monoclinic V3Te4Se2 (#12) / r2SCAN+rVV10 / energy cost of exfoliation per unit area (ΔE_exf): 27.3 meV Å⁻² / exfoliation energy without dispersion correction: 9.18 meV Å⁻²
ZrNbTe4 (C2/m) / r2SCAN+D4 / V/N: 29.2 Å3/atom
wurtzite ZnO (#186), N_O defect / r2SCAN, against HSE06's band edges / donor CTL below the CB minimum: 1.71 eV / depth ΔE of the deepest defect level from the closer of Ec and Ev: 0.96 eV / dopant acceptor level above the VBM: 1.57 eV
monoclinic P4O3S6 (#11) / r2SCAN meta-GGA / clamped-ion permittivity ε∞ computed with the r2SCAN functional: 3.76